{"compound": "Al epilayer grown at 0.05 monolayers/s on a −2%-strained Al(100) substrate held at 270 K", "method": "DFT (PBE)", "descent barrier [eV]": 0.563}
{"compound": "Cu on Pd(100), at 380 K and 0.5 ML/s", "method": "VASP (PBE)", "descent barrier [eV]": 0.515, "log10 of the islands per cm²": 12.97, "seed left bare at 1 ML [%]": 1.13, "atoms swapped into the seed [%]": 0.1}